Within GGA-PBEsol, a kink in a step parallel to the [1-10] direction on the (110) facet of cubic iridium (space group Fm-3m) (non-reconstructed (15 17 -3) vicinal slab, 8.1 Å kink separation, 10.2 Å terrace width, mean for 11-coordinate iridium atoms counting bonds up to 3.25 Å) is found to have an outward displacement from the bulk site (normal to the vicinal surface) of 0.04 Å, a mean change in its bond lengths from the bulk of -0.3 % and a centre of its occupied d states (relative to the Fermi level) of -3.69 eV.

The (211) face of cubic scandium(III) nitride (space group Fm-3m) (15.6 Å slab model cleaved across an interlayer gap of 0.92 Å, relaxed with (1×1) periodicity, each face ending in Sc and N, N atom 2.32 Å deeper than the atom nearest the vacuum) was studied in r²SCAN (remark: may depend on the slab's thickness), where its outward displacement from the bulk site equals -0.03 Å, its lateral displacement from the bulk site equals 0.06 Å, its Bader charge equals -1.84 e and its shortest N-Sc distance equals 2.169 Å.